| Formula | Space group | Case | Method | Remark | Calculated electronic band gap [eV] |
|---|---|---|---|---|---|
| ordered SnS₀.₂Se₀.₈ | I4/mmm | - | HISS | doubtful: the gap is so narrow that the bands may be crossed or inverted | 0.09 |
| RbCuC₂ | P4/mmm | - | HSE06 | - | 3.18 |
| NbW2Mo8 | C2/m | (100) surface, 5.6 Å film | r2SCAN | - | 0.00 |
| Ag₅PdAl₉ | R3 | - | optB88-vdW | - | 0.00 |
| Al₆P₅Sb | C2 | (100) face, d_slab = 17.7 Å | HSE06 | - | 1.45 |
| PtGaAl₄ | I4₁/amd | (110) face, d_slab = 8.4 Å | HSE06 | - | 0.00 |
| WNi₂ | P6/mmm | (10-10) face, d_slab = 7.0 Å | HSE06 | - | 0.00 |
| ordered Sn₀.₂Ge₀.₈S₀.₄Se₀.₆ | R3m | (11-20) face, d_slab = 3.9 Å | HSE06 | - | 1.64 |
| Sr₂TiPtO₆ | I4/m | - | HISS | - | 3.50 |
| PtV₂Te₆ | C2/m | - | HSE06+D3(BJ) | - | 0.00 |
| YSbS₃ | P2₁/m | (010) face, d_slab = 12.2 Å | HISS | - | 2.47 |
| MgY₂F₈ | C2/m | (001) face, d_slab = 12.9 Å | vdW-DF-cx | - | 6.75 |
| Fe₅Al₂ | R-3m | (10-11) face, d_slab = 10.2 Å | PBEsol | - | 0.00 |
| SrAg₃Ga₂ | C2/m | - | r2SCAN+SOC | - | 0.00 |
| GaAl4N5 | I-4 | (100) surface, 13.9 Å film | HSE06 | - | 1.99 |
| VMoPt₁₂Pd₂ | I4/mmm | - | HSE12s | - | 0.00 |